First-principles data

Within r2SCAN+rVV10, Ca(H2PO2)2 in C2/c, monoclinic is found to have a mean phonon frequency (Ca) of 229 cm-1, a mean phonon frequency (H) of 1391 cm-1, a mean phonon frequency (P) of 493 cm-1 and a mean phonon frequency (O) of 447 cm-1.
Within r2SCAN+rVV10, 2H-NbS2 in P63/mmc, hexagonal is found to have a mean phonon frequency (Nb) of 195 cm-1 and a mean phonon frequency (S) of 280 cm-1.
Within r2SCAN+rVV10, MnPS3 in C2/m is found to have a mean phonon frequency (Mn) of 132 cm-1, a mean phonon frequency (P) of 413 cm-1 and a mean phonon frequency (S) of 250 cm-1.
CsPaF6 in R-3, rhombohedral was studied in DFT-r2SCAN, where its mean phonon frequency (Cs) equals 58 cm-1, its mean phonon frequency (Pa) equals 126 cm-1 and its mean phonon frequency (F) equals 246 cm-1.
Within r2SCAN+rVV10, AuF2 in Cmce, orthorhombic is found to have a mean phonon frequency (Au) of 109 cm-1 and a mean phonon frequency (F) of 255 cm-1.
CoZr2S4 in Cm, monoclinic was studied in DFT-r2SCAN, where its mean phonon frequency (Co) equals 176 cm-1, its mean phonon frequency (Zr) equals 159 cm-1 and its mean phonon frequency (S) equals 272 cm-1.
BiSiF7 in P21, monoclinic was studied in DFT-r2SCAN, where its mean phonon frequency (Bi) equals 108 cm-1, its mean phonon frequency (Si) equals 559 cm-1 and its mean phonon frequency (F) equals 329 cm-1.
Within r2SCAN+rVV10, Cs2RbPaSe4 in P2/m, monoclinic is found to have a mean phonon frequency (Cs) of 53 cm-1, a mean phonon frequency (Rb) of 90 cm-1, a mean phonon frequency (Pa) of 109 cm-1 and a mean phonon frequency (Se) of 120 cm-1.